First-principles data

With B3LYP+D3(BJ)-ATM, we obtain for hexagonal Gd2O3 a largest spin moment on one atom of 6.840 μB. With PBE+D3(BJ), we obtain for a two-dimensional structure of ordered GaTe0.5Se0.5 (bilayer, 180° twist, Se on top of Ga) a binding energy of the two layers of 0.297 J/m². Calculations on Hg2Zn2TeSSe2 (space group R3m, #160) (m/n superlattice, m = 1, n = 1) with PBE+D3(BJ) yield an energy of formation of -0.3 eV/atom. With PET-OMAD-S (machine-learned potential), we obtain for RbCl (space group Pm-3m, #221) a longitudinal speed of sound in a polycrystal of 3.193 km/s, a transverse speed of sound in a polycrystal of 1.821 km/s and an elastic Debye temperature of 195.4 K. Measurements on RbCl (NaCl structure, Fm-3m) find a transverse speed of sound of 1.657 km/s (polycrystal, derived from elastic constants and density, VRH average) and a Debye temperature of 161 K (298 K, from Debye-Waller factors, X-ray/neutron diffraction or Mossbauer). Measurements on RbCl (rock salt, Fm-3m) find a longitudinal speed of sound of 3.07 km/s (300 K, Hill average of single-crystal elastic constants, ultrasonic pulse). With PBE+D3, we obtain for a two-dimensional structure of SbGaSe2S (parallel bilayer, Se-on-S stacking) (remark: doubtful) an ionization energy of 5.3 eV. With GGA-PBEsol, we obtain for InGaAl2As3Sb (space group P1) (1 + 1 superlattice) a volume of 26 Å³/atom. Calculations on SrPdPt (space group P-4m2, #115) (m/n superlattice, m = 2, n = 2) with r2SCAN meta-GGA yield a density of 10.71 g/cm³, a mean distance to the nearest neighbour of 2.924 Å, a lattice constant a of 5.547 Å, a lattice constant c of 7.846 Å, a mean distance from Pt to its 6 nearest neighbours of 2.773 Å and a mean distance from Pd to its 6 nearest neighbours of 2.775 Å. With WC, we obtain for CsSnClI2 (space group P4/mmm) (remark: doubtful: the gap is so narrow that the bands may be inverted) a hole mass (harmonic mean over directions) of 0.033 m_e. With MACE-MPA-0 (machine-learned potential), we obtain for CoNiGe4 (space group R-3m, #166) a shear modulus (Hill average) of 40.85 GPa, a Young's modulus (Hill average) of 110.4 GPa, an elastic constant C11 of 175.2 GPa, an elastic constant C12 of 96.79 GPa, an elastic constant C13 of 98.16 GPa and an elastic constant C33 of 179.4 GPa. With PBE+D3(BJ), we obtain for a sheet of CaCl2 (two layers, parallel, Cl over Ca) a binding energy of the two layers of 0.181 J/m². Calculations on HfTiGe2Si2 (space group P2, #3) (m/n superlattice, m = 2, n = 2) with GGA-PBE yield a mean distance from Ti to its 10 nearest neighbours of 2.772 Å and a mean distance from Hf to its 10 nearest neighbours of 2.833 Å. Calculations on NbMoNi6 (space group P21/m, #11) (m/n superlattice, m = 2, n = 2) with GGA-PBE yield a volume of 12 Å³/atom. With PET-MAD-S 1.6 (machine-learned potential), we obtain for HfZrCN (space group Pm) (2 + 2 superlattice) a shear modulus (Hill average) of 160.0 GPa, a Young's modulus (Hill average) of 382.9 GPa, a Poisson's ratio (Hill average) of 0.197, a longitudinal speed of sound in a polycrystal of 6.530 km/s, a transverse speed of sound in a polycrystal of 4.013 km/s and an elastic Debye temperature of 570.3 K. Calculations on Cu2Sb-type MnAlGe (space group P4/nmm, #129) with rSCAN (remark: doubtful: it includes the strain energy of another functional's geometry) yield an energy of formation of -0.2 eV/atom. Calculations on SrNaInHg (space group P4/mmm, #123) (m/n superlattice, m = 2, n = 2) with GGA-PBE yield a volume of 30 Å³/atom. With GGA-PBE, we obtain for Li4GaBSb2 (space group R-3m, #166) (m/n superlattice, m = 1, n = 1) an elastic Debye temperature of 296.2 K. Calculations on LiAsSe2 (space group Cm, #8) with GGA-PBEsol yield an energy of formation of -0.6 eV/atom. Calculations on a two-dimensional structure of ordered AlSe0.5S0.5 (parallel bilayer, Se-on-Al stacking) with PW91 (remark: doubtful) yield an electron affinity of 4.1 eV. With GGA-PBE, we obtain for Heusler Co2MnTi a density of states within about 0.4 eV of the Fermi level of 0.559 states/eV per atom, a spin polarisation near the Fermi level of 48.54 % and a largest spin moment on one atom of 3.114 μB. Calculations on marcasite-type FeSe2 (space group Pnnm, #58) with GGA-PBEsol (remark: doubtful) yield a static permittivity of 35. Calculations on PtAu (space group P4/mmm) (3 + 3 superlattice) with GGA-PBE yield a density of 19.44 g/cm³, a mean distance to the nearest neighbour of 2.818 Å, a lattice constant a of 2.838 Å, a lattice constant c of 12.47 Å, a mean distance from Pt to its 12 nearest neighbours of 2.834 Å and a mean distance from Au to its 12 nearest neighbours of 2.911 Å. Calculations on Hf2CoP (space group P21/m, #11) with GGA-PBE yield a mean distance from Hf to its 7 nearest neighbours of 2.723 Å. Calculations on ordered Si0.5Ge0.5C3 (space group P-4m2, #115) (m/n superlattice, m = 1, n = 1) with GGA-PBE yield a mean electronic relative permittivity of 7.370 and a long-wavelength refractive index (mean over directions) of 2.715. Calculations on HfTiNb2N4 (space group P2/m, #10) with r2SCAN meta-GGA yield a mean distance from Nb to its 6 nearest neighbours of 2.237 Å. Calculations on PdNiGeSi (space group Pm, #6) with GGA-PBEsol yield a mean distance from Pd to its 10 nearest neighbours of 2.651 Å. With LDA+SOC, we obtain for a sheet of WSSe (two layers, parallel, Se over S) (remark: doubtful) an ionization energy of 5.8 eV. With r2SCAN meta-GGA, we obtain for PdNiTe2Se2 (space group P2/m) (1 + 1 superlattice) (remark: doubtful: it includes the strain energy of another functional's geometry) an energy of formation of -0.3 eV/atom. Calculations on HfSTe (space group P3m1, #156) with DFT-LDA yield a density of states within about 0.4 eV of the Fermi level of 0.247 states/eV per atom. Calculations on TaNbC2 (space group P-6m2) with PET-MAD-S 1.6 (machine-learned potential) yield a shear modulus (Hill average) of 82.86 GPa, a Young's modulus (Hill average) of 221.7 GPa, an elastic constant C11 of 403.1 GPa, an elastic constant C12 of 116.5 GPa, an elastic constant C13 of 114.9 GPa and an elastic constant C33 of 571.5 GPa. Calculations on BaAl2PbSi (space group P3m1, #156) with MACE-MPA-0 (machine-learned potential) yield a volume of 28 Å³/atom. Calculations on a two-dimensional structure of WSe2 (parallel bilayer, Se-on-W stacking) with r2SCAN+rVV10 (remark: doubtful) yield an ionization energy of 5.3 eV. With GGA-PBE, we obtain for Be4CuCd (space group F-43m, #216) (remark: doubtful) a density of states within about 0.4 eV of the Fermi level of 0.158 states/eV per atom.